First-principles data

isolated neutral Sn–Lu atom pair, head-on approach along the lowest potential curve found, at the stated c.m. energy
functional: scalar-relativistic ωB97M-V
remark: not checked against measurements
r_min at 1 eV: 2.173 Å
r_min at 3 eV: 2.046 Å
r_min at 10 eV: 1.800 Å
r_min at 30 eV: 1.535 Å
r_min at 100 eV: 1.237 Å
r_min at 300 eV: 0.974 Å

an isolated pair of neutral Be and Cd atoms, lowest electronic state found, head-on collision, by centre-of-mass energy
functional: scalar-relativistic LDA
remark: not checked against measurements
r_min at 1 eV: 1.915 Å
r_min at 3 eV: 1.679 Å
r_min at 10 eV: 1.348 Å
r_min at 30 eV: 1.056 Å
r_min at 100 eV: 0.787 Å
r_min at 300 eV: 0.566 Å

isolated neutral Na–Ba atom pair, head-on approach along the lowest potential curve found, at the stated c.m. energy
functional: scalar-relativistic PBE0
remark: not checked against measurements
r_min at 1000 eV: 0.525 Å
r_min at 3000 eV: 0.3516 Å

isolated neutral Co–Te atom pair, head-on approach along the lowest potential curve found, at the stated c.m. energy
functional: scalar-relativistic CCSD(T)
remark: not checked against measurements
r_min at 3 eV: 1.741 Å
r_min at 10 eV: 1.577 Å
r_min at 30 eV: 1.366 Å
r_min at 100 eV: 1.100 Å

isolated neutral S–Zn atom pair, head-on approach along the lowest potential curve found, at the stated c.m. energy
functional: scalar-relativistic Hartree-Fock
remark: not checked against measurements
r_min at 1000 eV: 0.4884 Å
r_min at 3000 eV: 0.3252 Å

isolated neutral Sc–Ag atom pair, head-on approach along the lowest potential curve found, at the stated c.m. energy
functional: scalar-relativistic Hartree-Fock
remark: not checked against measurements
r_min at 1 eV: 2.234 Å
r_min at 3 eV: 1.991 Å
r_min at 10 eV: 1.658 Å
r_min at 30 eV: 1.363 Å
r_min at 100 eV: 1.059 Å
r_min at 300 eV: 0.817 Å

isolated neutral Al–Cs atom pair, head-on approach along the lowest potential curve found, at the stated c.m. energy
functional: scalar-relativistic r2SCAN
remark: not checked against measurements
r_min at 1 eV: 2.334 Å
r_min at 3 eV: 2.101 Å
r_min at 10 eV: 1.774 Å
r_min at 30 eV: 1.458 Å
r_min at 100 eV: 1.095 Å
r_min at 300 eV: 0.804 Å

isolated neutral Cr–Te atom pair, head-on approach along the lowest potential curve found, at the stated c.m. energy
functional: scalar-relativistic ωB97M-V
remark: not checked against measurements
r_min at 1 eV: 1.935 Å
r_min at 3 eV: 1.841 Å
r_min at 10 eV: 1.652 Å
r_min at 30 eV: 1.414 Å
r_min at 100 eV: 1.128 Å
r_min at 300 eV: 0.865 Å

isolated neutral Tc–W atom pair, head-on approach along the lowest potential curve found, at the stated c.m. energy
functional: scalar-relativistic r2SCAN
remark: not checked against measurements
r_min at 300 eV: 0.938 Å
r_min at 1000 eV: 0.713 Å
r_min at 3000 eV: 0.526 Å

isolated neutral Ge–Ru atom pair, head-on approach along the lowest potential curve found, at the stated c.m. energy
functional: scalar-relativistic Hartree-Fock
remark: not checked against measurements
r_min at 1000 eV: 0.620 Å
r_min at 3000 eV: 0.4486 Å

isolated neutral Fe–Ta atom pair, head-on approach along the lowest potential curve found, at the stated c.m. energy
functional: scalar-relativistic PBE0
remark: not checked against measurements
r_min at 300 eV: 0.836 Å
r_min at 1000 eV: 0.635 Å
r_min at 3000 eV: 0.4604 Å

isolated neutral Tc–Hf atom pair, head-on approach along the lowest potential curve found, at the stated c.m. energy
functional: scalar-relativistic CCSD(T)
remark: not checked against measurements; lacks spin-orbit coupling, which matters here
r_min at 100 eV: 1.139 Å

isolated neutral As–Ag atom pair, head-on approach along the lowest potential curve found, at the stated c.m. energy
functional: scalar-relativistic Hartree-Fock
remark: not checked against measurements
r_min at 1 eV: 2.081 Å
r_min at 3 eV: 1.908 Å
r_min at 10 eV: 1.647 Å
r_min at 30 eV: 1.392 Å
r_min at 100 eV: 1.122 Å
r_min at 300 eV: 0.890 Å

isolated neutral Ar–Fe atom pair, head-on approach along the lowest potential curve found, at the stated c.m. energy
functional: scalar-relativistic r2SCAN
remark: not checked against measurements
r_min at 1 eV: 2.039 Å
r_min at 3 eV: 1.768 Å
r_min at 10 eV: 1.470 Å
r_min at 30 eV: 1.200 Å
r_min at 100 eV: 0.907 Å
r_min at 300 eV: 0.693 Å

isolated neutral B–Zr atom pair, head-on approach along the lowest potential curve found, at the stated c.m. energy
functional: scalar-relativistic PBE0
remark: not checked against measurements
r_min at 1 eV: 1.459 Å
r_min at 3 eV: 1.381 Å
r_min at 10 eV: 1.224 Å
r_min at 30 eV: 1.030 Å
r_min at 100 eV: 0.796 Å
r_min at 300 eV: 0.576 Å

isolated neutral O–I atom pair, head-on approach along the lowest potential curve found, at the stated c.m. energy
functional: scalar-relativistic MP2
remark: not checked against measurements
r_min at 1000 eV: 0.4746 Å
r_min at 3000 eV: 0.3073 Å

isolated neutral Kr–Hf atom pair, head-on approach along the lowest potential curve found, at the stated c.m. energy
functional: scalar-relativistic LDA
remark: not checked against measurements
r_min at 300 eV: 0.921 Å
r_min at 1000 eV: 0.679 Å
r_min at 3000 eV: 0.503 Å

an isolated pair of neutral Zn and Ga atoms, lowest electronic state found, head-on collision, by centre-of-mass energy
functional: scalar-relativistic Hartree-Fock
remark: not checked against measurements
r_min at 1 eV: 2.200 Å
r_min at 3 eV: 1.895 Å
r_min at 10 eV: 1.543 Å
r_min at 30 eV: 1.265 Å
r_min at 100 eV: 1.005 Å
r_min at 300 eV: 0.788 Å

free pair of neutral cobalt atoms, head-on approach along the lowest potential curve found, at the stated c.m. energy
functional: scalar-relativistic ωB97M-V
remark: not checked against measurements
r_min at 1000 eV: 0.520 Å
r_min at 3000 eV: 0.3694 Å

isolated neutral S–Br atom pair, head-on approach along the lowest potential curve found, at the stated c.m. energy
functional: scalar-relativistic Hartree-Fock
remark: not checked against measurements
r_min at 1 eV: 1.790 Å
r_min at 3 eV: 1.686 Å
r_min at 10 eV: 1.508 Å
r_min at 30 eV: 1.296 Å
r_min at 100 eV: 1.022 Å
r_min at 300 eV: 0.750 Å

isolated neutral Sr–W atom pair, head-on approach along the lowest potential curve found, at the stated c.m. energy
functional: scalar-relativistic MP2
remark: not checked against measurements
r_min at 300 eV: 0.939 Å
r_min at 1000 eV: 0.695 Å

an isolated pair of neutral Fe and Os atoms, lowest electronic state found, head-on collision, by centre-of-mass energy
functional: scalar-relativistic ωB97M-V
remark: not checked against measurements; lacks spin-orbit coupling, which matters here
r_min at 1 eV: 1.812 Å
r_min at 3 eV: 1.675 Å
r_min at 10 eV: 1.465 Å
r_min at 30 eV: 1.274 Å
r_min at 100 eV: 1.054 Å

isolated neutral Fe–Se atom pair, head-on approach along the lowest potential curve found, at the stated c.m. energy
functional: scalar-relativistic r2SCAN
remark: not checked against measurements
r_min at 1 eV: 1.648 Å
r_min at 3 eV: 1.584 Å
r_min at 10 eV: 1.444 Å
r_min at 30 eV: 1.249 Å
r_min at 100 eV: 1.003 Å
r_min at 300 eV: 0.787 Å

an isolated pair of neutral He and O atoms, lowest electronic state found, head-on collision, by centre-of-mass energy
functional: scalar-relativistic r2SCAN
remark: not checked against measurements
r_min at 1 eV: 1.504 Å
r_min at 3 eV: 0.971 Å
r_min at 10 eV: 0.682 Å
r_min at 30 eV: 0.526 Å
r_min at 100 eV: 0.3703 Å
r_min at 300 eV: 0.2401 Å